| formula | space group | system | functional | remark | net spin on the atom (in its Voronoi cell) [electrons] | net s spin on the atom (in its PAW sphere) [electrons] | net p spin on the atom (in its PAW sphere) [electrons] | net d spin on the atom (in its PAW sphere) [electrons] |
|---|---|---|---|---|---|---|---|---|
| 4H-SiC | P63mc, no. 186 | P_{Si}–C_{Si} center, 4H polytype, charge 0, spin 1/2, on the quasi-cubic site of Si and the quasi-cubic site of Si, about C1 symmetry, nucleus: Si with 4 C at 1.88 to 1.93 Å, 3.03 Å from the atom with the most spin | HSE06 | this charge is never the stable one | 0.015 | 0.002 | 0.004 | 0.002 |
| polar orthorhombic HfO2 | Pca21, no. 29 | H_{i}–Sr_{Hf} center, charge 0, spin 1/2, about C1 symmetry, nucleus: Hf with 7 O at 2.01 to 2.26 Å, 2.08 Å from the atom with the most spin | HSE06 | this charge is never the stable one; the electron may be partly the host's own | -0.013 | -0.001 | -0.001 | -0.013 |